First-principles data

HSE06 on r²SCAN geometries gives an O atom (bonded to 2 Ga and 1 Zn; 2.61 Å from the defect) at an O vacancy holding one H (charge -1; as H on metal; the missing O was bonded to 3 Ga; nearest metals Ga at 1.6 Å, Ga at 1.7 Å, Ga at 2.2 Å, Zn at 3.3 Å and Ga at 3.5 Å) in a-Ga-Zn-O (cation ratio Ga:Zn = 2:1) (remark: such values missed their lab check; a learned potential made the glass; metals trap two of the electrons) a NQCC C_Q for ¹⁷O of 5.79 MHz.